With harmonic transition-state theory on rev-vdW-DF2, we obtain for the reaction N2H4* → 2 NH2* on Ru(0001) precovered with 1.9 (EtCp) per nm² (1.59 nm² cell) (remark: this method missed its lab check on clean surfaces' barriers; any barrier to entering the layer is left out) a log₁₀ of the reaction probability per gas-surface collision at 300 °C, without blocking by the layer of 0.0.
Calculations on the reaction C2H2* → CHC* + H* on Mo(110) precovered with 10.7 O per nm² (1.12 nm² cell) with harmonic transition-state theory on optB88-vdW//rev-vdW-DF2 (remark: the same calculation in rev-vdW-DF2 missed its lab check on clean surfaces' barriers; the layer has a lower arrangement that the search missed; the layer rearranges into a higher form than its reference, and a lower one may exist; any barrier to entering the layer is left out) yield a log₁₀ of the reaction probability per gas-surface collision at 300 °C, without blocking by the layer of 0.0.